We ran HSE06 (partly with r2SCAN force constants) + T-matrix and Boltzmann transport on an interstitial chromium atom in diamond cubic silicon (defect charge +1, spin moment 5 μ_B, phonon-electron scattering not included) (remark: the same calculation in r2SCAN missed its lab check on dopants that give free carriers; leaves out scattering by the defect's spin or reorientation) and found that its defect concentration for a 10% reduction in lattice thermal conductivity at room temperature is 6e+18 cm⁻³ and its defect concentration for a 50% reduction in lattice thermal conductivity at room temperature is 1.2e+20 cm⁻³.

We ran LAK on r2SCAN geometries on an In atom (bonded to 6 O; 3.92 Å from the defect) at an O vacancy (charge 0; the missing O was bonded to 4 In; nearest metals In at 1.6 Å, In at 2.0 Å, In at 2.2 Å, In at 2.6 Å and Ga at 3.7 Å) in amorphous indium gallium zinc oxide with an atomic ratio of In:Ga:Zn = 4:1:1 (remark: such values missed their lab check, which had only other elements; a learned potential made the glass; it may ionize in a larger cell) and found that its indium-115 quadrupolar coupling C_Q is 261 MHz.

We ran ωB97M-V//PBE0-D3(BJ) on gaseous IrCl4 (remark: a ground state's spin is unsure) and found that its energy of the doublet relative to the quartet is 17.3 kJ/mol.

We ran harmonic transition-state theory on r2SCAN+rVV10//rev-vdW-DF2 on the reaction Rh(C2H4)2(Cp)* → Rh(C2H4)(Cp)* + C2H4* on Al/Rh-terminated RhAl(110) (remark: the same calculation in rev-vdW-DF2 missed its lab check on barriers; only an estimate, as no saddle converged) and found that its log₁₀ of the forward rate constant k_f (s⁻¹) at 200 °C is -1.1, its log₁₀ of the forward rate constant k_f (s⁻¹) at 300 °C is 1.7, its log₁₀ of the forward rate constant k_f (s⁻¹) at 400 °C is 3.8, its log10 of the reverse rate constant in s⁻¹ at 300 °C, per site at unit coverages is -13.6 and its base-10 logarithm of the reactive sticking coefficient at 300 °C is -7.6.

We ran rev-vdW-DF2 on the formation of Mo(CO)* and CO* from Mo(CO)₂* on the Mo/N-terminated (001) facet of β-phase Mo₂N (remark: this method missed its lab check; the surface itself rearranges; the saddle has no imaginary mode on a rigid slab) and found that its reaction barrier measured from the adsorbed reactant is 1.07 eV.

When an O atom (bonded to 2 In and 1 Ga at 1.83 to 2.15 Å) in a-InGaZnO₄ at a low density of 5.53 g/cm³ (pristine, quenched model 8) is calculated with r2SCAN with semicore states (remark: such values missed their lab check; a learned potential made the glass), the C_Q (e²qQ/h) of ¹⁷O is 4.37 MHz.

We ran PBEsol + Landauer transport on the Σ21 (4-21)[11-2] symmetric tilt grain boundary in bcc Ta (remark: the same calculation in r2SCAN missed its lab check) and found that its specific resistance (resistance × area) is 0.660 fΩ m², its average reflection probability R is 54.1 % and its Landauer conductance per unit area is 0.8185 ×10¹⁵ S/m².

We ran RPBE//rev-vdW-DF2 on the Al(N(CH₃)₂)2F adsorbate on the aluminum-terminated (110) face of gamma-TiAl (remark: the same calculation in rev-vdW-DF2 missed its lab check) and found that its adsorption energy (negative values indicate binding) is -1.57 eV and its E_f [Al(s)/CH₄(g)/NH₃(g)/HF(g)/H₂(g) references] is 1.41 eV.